Simulation summary

Ge3Sn3Si2 [Cm], +0.5% biaxial strain in the (001) plane
functional: GFN1-xTB (tight binding)
cell volume per atom: 26.5 A^3/atom

Pt₅PbGe [P4/mmm, #123]
functional: r2SCAN
E_form: -0.26 eV atom⁻¹

Hf₂ZrGeS₈ [Cmmm, #65]
functional: r2SCAN
density ρ: 4.892 g/cm^3
average nearest-neighbor distance: 2.459 Å
lattice parameter along the a axis: 8.350 Å
b lattice parameter: 8.493 Å
cell length c: 7.441 Å
mean bond length between the S site and its 3 nearest neighbours: 2.511 Å

PtPd₂Au [P4/mmm, #123], (001) biaxial strain, ε = +1%
functional: r²SCAN+SOC
density of states N(E) averaged over approximately EF ± 0.2 eV: 1.254 states/eV per atom
average electron speed at the Fermi level: 2.717 10⁵ m/s
mean in-plane normal stress in the tension-positive convention: 1.328 GPa

NaAgGa₂Te₄ [I4̄2m, #121]
functional: r2SCAN
theoretical minimum vertical band gap: 0.455 eV

Sr₂LaTaO₆ [C2/m, #12], (001) biaxial strain, ε = -2%
functional: r2SCAN
cell volume per atom: 14.9 A^3/atom

Ni₅LiP [P4/mmm, #123], uniaxial ε_[110] = +4.5%, ε⊥ = 0
functional: r2SCAN
magnetic moment: 0.17 μB per atom

Nb₂ZrSeTe₅ [P3m1, #156]
functional: r²SCAN+D3(BJ)
density ρ: 6.808 g/cm^3
average nearest-neighbor distance: 2.788 Å
lattice parameter along the a axis: 3.728 Å
cell length c: 20.15 Å
mean bond length between the Nb site and its 6 nearest neighbours: 2.765 Å